Simulation summary

compound; symmetry; system; method; remark; result
neutral Sn atom interacting with a neutral Cs atom in vacuum; -; lowest electronic state found, spin-unrestricted; scalar-relativistic Hartree-Fock; unlike r2SCAN's; "Nα − Nβ at R = 0.4 Å 3; Nα − Nβ at R = 0.6 Å 1; Nα − Nβ at R = 0.7 Å 3"
gaseous TiBr4⁺; -; doublet, cation of: titanium tetrabromide; ωB97X-D3(BJ); -; "shortest Ti–Br bond length (central atom to ligand) 2.245 Å; center-to-ligand d_max(Ti–Br) 2.375 Å; min ∠Br-Ti-Br 76 degrees; maximum Br–Ti–Br valence angle 116 degrees"
low-density a-InGaZnO4 (ρ = 5.24 g/cm³); -; "O atom (bonded to 1 In, 1 Ga and 1 Zn; 2.86 Å from the defect) at an O vacancy holding one H (charge -1; as H on metal; the missing O was bonded to 2 Ga and 1 Zn; nearest metals Ga at 1.7 Å, Ga at 1.8 Å, Zn at 3.1 Å, Zn at 3.3 Å and In at 3.4 Å)"; r2SCAN; "such values missed their lab check; a learned potential made the glass; metals trap two of the electrons, and in HSE06 such forms are almost never as stable as charge +1"; "¹⁷O quadrupole coupling constant (C_Q) 4.99 MHz; electric-field-gradient (EFG) asymmetry η 0.39"
4H-SiC; P63mc; Cr migration by the interstitial mechanism, path: the lowest for long-range travel within one plane, charge 0; HSE06; "a change of spin could lower the barrier; a doubtful electronic state; not checked against measurements"; "migration barrier 3.32 eV; activation volume for migration (positive when the barrier increases with pressure) 9.4 Å^3"
single Sn atom on unsupported 1H-phase WSe2 monolayer with a W vacancy and three of the Se atoms bonded to it also missing, cut from the upper face; -; where it lands from below; r2SCAN+rVV10; this method missed its lab check; z − z_mid, with z_mid the mid-plane of the sheet -1.98 Å
bare molybdenum(110); -; "reaction Mo(NtBu)2(NMe2)2 → Mo(NtBu)2(NMe2)* + NMe2* (Mo(NtBu)2(NMe2)2 = bis(tert-butylimido)bis(dimethylamido)molybdenum) at a full inhibitor layer of butylphosphonic acid (bound by BuPO3H2 → PC4H10O3* + ½ H2; 5.9 per nm²), 1.54 nm² cell, gas at 10 Pa"; transition-state theory on optB88-vdW//r2SCAN+rVV10; "not checked against measurements; a structure isn't fully relaxed; a surface atom is drawn up, over an unknown barrier; an inhibitor lifts off the surface, over an unknown barrier; from a constrained structure, not a true saddle; includes a rearrangement of the surface; its electronic state is in doubt; the final products' energy is unknown; the inhibitors move aside, over an unknown barrier; with estimated vibrations"; "log10(net TOF / s⁻¹) at 150 °C, without competing reactions -47.9; log10(net TOF / s⁻¹) at 250 °C, without competing reactions -40.2; log10(net TOF / s⁻¹) at 350 °C, without competing reactions -34.9"
fluorosilicate glass (SiOF) with 7% F (modelled as Si36F8O68); -; one Kr atom, at one cell's bottleneck, in a ring of 7 Si and 7 O atoms, centred 2.02 Å from the nearest atom of the undisturbed glass, closest contact Kr to O 2.79 Å; rev-vdW-DF2 on r2SCAN+rVV10 geometries; "not checked against measurements; the glass is a bond-switching model"; "gas permeation barrier, taken as the maximum insertion energy along the easiest path through the glass with respect to the free gas 1.26 eV; bottleneck energy of the easiest diffusion path through the glass, relative to the most stable site 1.54 eV"
non-crystalline In–Ga–Zn oxide with [In]:[Ga]:[Zn] = 1:1:4; -; "O atom (of a hydroxyl; neighbours Zn at 1.98 Å (which has 4 O), In at 2.06 Å (5 O); H at 0.985 Å; 0.99 Å from the defect) at interstitial H (charge +1; as a hydroxyl; nearest metals Zn at 2.3 Å, Ga at 2.5 Å, Zn at 2.5 Å, In at 2.6 Å and Zn at 2.9 Å)"; r2SCAN; "such values missed their lab check; a learned potential made the glass; includes a lasting rearrangement of the glass; the sign means little, as η is near 1"; "¹⁷O quadrupole coupling constant (C_Q) -4.87 MHz; electric-field-gradient (EFG) asymmetry η 0.90"
gas-phase reaction InMe2Cl → InMe2 + Cl; -; -; ωB97M-V//PBE0-D3(BJ); not checked against measurements; "bond-breaking enthalpy at 298 K 425.4 kJ mol⁻¹; reaction Gibbs free energy at 298 K and 1 bar 385 kJ mol⁻¹; reaction Gibbs free energy at 500 K and 1 bar 357 kJ mol⁻¹; reaction Gibbs free energy at 700 K and 1 bar 329 kJ mol⁻¹"
oxidation of the Si–Si bond in the silicon cluster model SiH(SiH3)2-SiH3 by ClO⁻ in aqueous solution; -; 3 further explicit waters, etchant at 1 mol/L, one-step oxidation; B3LYP-D4/C-PCM; this method missed its lab check; free-energy increase ΔG at 25 °C between the two states identified by ωB97M-V as setting the barrier 60.5 kJ mol⁻¹
thermal ALD of TiSi2 on Si-terminated C54-TiSi2(111) from TiCpCl3, then Si3H8; -; doses: 10 Pa for 2 s then 100 Pa for 10 s, with 5 s purges; a mean-field microkinetic model on rev-vdW-DF2 (worse than guessing on published processes); "this model missed its lab check; the model has no sink for the precursor's carbon, so any that stays limits growth; saturation is unsure, as dense layers rebuild the surface; no growth of TiSi2, with solid SiC favoured; that may be false, as this functional puts deposition too far uphill"; "net Si gain per ALD cycle at a substrate temperature of 100 °C 0.00 atoms/nm²; net Ti gain per ALD cycle at a substrate temperature of 100 °C 0.00 atoms/nm²; net Si gain per ALD cycle at a substrate temperature of 200 °C 0.00 atoms/nm²; net Ti gain per ALD cycle at a substrate temperature of 200 °C 0.00 atoms/nm²; net Si gain per ALD cycle at a substrate temperature of 300 °C 0.00 atoms/nm²; net Ti gain per ALD cycle at a substrate temperature of 300 °C 0.00 atoms/nm²"
HN(CH3)2(ads) → CH3NHCH2(ads) + H(ads) on the W(110) surface; -; -; non-spin-polarized r2SCAN+rVV10//rev-vdW-DF2; "the same calculation in rev-vdW-DF2 missed its lab check; these minima needn't be the lowest"; "forward activation energy from the local minimum immediately preceding the transition state 0.592 eV; reverse activation energy relative to the adjacent product-side local minimum 1.038 eV"
fourth transition state in the aqueous cleavage of the Si-Si bond of SiF3-Si(SiH3)3 (a cluster model of silicon) by OH⁻; -; "3 further explicit waters, etchant at 1 mol/L, associative path; at this point: H transfer"; ωB97M-V/SMD//B3LYP-D4; -; "q_IAO(central Si) 2.05 e; IAO partial charge of the leaving silicon atom -0.38 e"
BN monolayer on a polar CuBiP2Se6 monolayer; -; √7×√7 on 1×1 cells, rotated by 19°, the polar layer strained to fit, the polar layer's dipole away from BN, which lies on its side without the Cu; r2SCAN+rVV10; not checked against measurements; "ΔEv (BN edge minus polar-layer edge) -0.201 eV; BN VBM with respect to the vacuum level below the polar layer -5.928 eV; CBO (BN CBM minus polar-layer CBM) 3.593 eV; conduction band minimum of BN relative to the vacuum level below the polar layer -0.495 eV"
NH2NH on Rh(111) with 7.9 preadsorbed NH per nm²; -; 1.01 nm² cell; rev-vdW-DF2; this method missed its lab check on clean surfaces; "formation energy referenced to gas-phase NH3 and H2 2.16 eV; shift in adsorption energy vs. the clean surface (positive if weaker) 1.71 eV"
non-crystalline In–Ga–Zn oxide with [In]:[Ga]:[Zn] = 2:1:2; -; "In atom (with a share of the trapped electrons; neighbours O at 2.09, 2.15, 2.26 and 2.35 Å; nearest metal In at 2.81 Å; 2.55 Å from the defect) at interstitial H (charge -1; as a hydroxyl; nearest metals Zn at 2.3 Å, Zn at 2.4 Å, In at 2.5 Å, In at 2.7 Å and In at 3.3 Å)"; LAK ΔSCF on r2SCAN geometries; "not checked against measurements; a learned potential made the glass; metals trap two of the electrons, and in HSE06 such forms are almost never as stable as charge +1; includes a lasting rearrangement of the glass; without the cell's charged background, about 0.2 eV higher per unit of positive charge"; ΔEB(In 3d) with respect to the pristine-film In average -0.47 eV
InGaZnO4 (space group R3m) doped with 1.4×10²¹ cm⁻³ Ge on 11.1% of the Ga sites; -; crystal with Ga and Zn in separate layers, periodic array of neutral dopants, at the undoped r2SCAN lattice, no spin-orbit coupling; LAK on r2SCAN geometries; the same calculation in HSE06 missed its lab check; calculated doped-minus-undoped band gap difference using the host-like band edges -0.066 eV
non-crystalline In–Ga–Zn oxide with [In]:[Ga]:[Zn] = 4:2:3; -; "In atom (with a share of the trapped electrons; neighbours O at 2.20, 2.21, 2.33, 2.37 and 2.39 Å; nearest metal In at 3.18 Å; 2.86 Å from the defect) at interstitial H (charge -1; as a hydroxyl; nearest metals Zn at 2.5 Å, In at 2.7 Å, In at 2.7 Å, In at 2.9 Å and Ga at 3.1 Å)"; r2SCAN; "a learned potential made the glass; it may ionize in a larger cell; metals trap two of the electrons, and in HSE06 such forms are almost never as stable as charge +1"; sphere-projected s population difference for the same atom (defective minus defect-free) 0.08
the reaction CHCHCHCHC* → CHCCHCHC* + H* on Ni(111); -; -; harmonic transition-state theory on RPBE//rev-vdW-DF2; -; "log₁₀ of the forward rate constant kf (s⁻¹) at 200 °C 7.0; log₁₀ of the forward rate constant kf (s⁻¹) at 300 °C 8.2; log₁₀ of the forward rate constant kf (s⁻¹) at 400 °C 9.0; log10 of the reverse rate coefficient in s⁻¹ per surface site at 300 °C, for unit coverages of the reacting species 4.4"
hydrogen interstitial defect in a-In-Zn-O, In/Zn = 5/1; -; mean over sites; r2SCAN; "a learned potential made the glass; not checked against measurements; some of its traps are shallow in r2SCAN, and may ionise in a larger cell"; E_rel of OH next to two trapped electrons (charge -1, hydride taken as zero) -0.51 eV
silanol-terminated SiO2(101) in the α-cristobalite structure, αOH = 4.9 OH/nm² (single silanols only); -; "reaction O-WF5* + Si2H6 → O-WHF4* + SiH2(SiH3)F (ligand swap with a co-reactant; following O-H* + WF6 → O-WF5* + HF; the grafted W is bonded to one O of the surface), 1.63 nm² cell"; ωB97M-V//r2SCAN+rVV10; not checked against measurements; "surface reaction barrier from the adsorbed reactant, E_act 1.13 eV; transition-state energy relative to the separated reactants 0.72 eV; Ea,rev (from adsorbed products) 0.83 eV; overall energy barrier including desorption (largest rise from any state to a later one) 1.13 eV"
the gas-phase ion-pair formation e⁻ + HCOOMe → CH2OCHO⁺ + H⁻ + e⁻; -; parent molecule: methyl formate; CCSD(T)//ωB97X-D3(BJ); not checked against measurements; 0 K thermochemical threshold energy 11.26 eV
bare ruthenium(0001); -; "reaction Ru(tmm)(CO)3 → Ru(tmm)(CO)2* + CO* (Ru(tmm)(CO)3 = tricarbonyl(trimethylenemethane)ruthenium) at a full inhibitor layer of pentanenitrile (bound by BuCN → C5H8N* + ½ H2; 2.5 per nm²), 1.57 nm² cell, gas at 10 Pa"; transition-state theory on optB88-vdW//r2SCAN+rVV10; "not checked against measurements; from a constrained structure, not a true saddle; the inhibitors move aside, over an unknown barrier; the product can fall back, so it assumes a further step that takes 1 s; the top may be a constrained point on the way into the layer; with estimated vibrations"; "log10(net TOF / s⁻¹) at 150 °C, without competing reactions -7.8; log10(net TOF / s⁻¹) at 250 °C, without competing reactions -8.9; log10(net TOF / s⁻¹) at 350 °C, without competing reactions -9.8"
gas-phase dissociative ionization e⁻ + iPr-fmd → (CH3)2CHNCHNC(CH3)2 + H⁺ + 2 e⁻; -; parent molecule: the neutral radical of the N,N'-diisopropylformamidinato ligand; PBE0-D3(BJ)//ωB97X-D3(BJ); not checked against measurements; 0 K thermochemical threshold energy 15.12 eV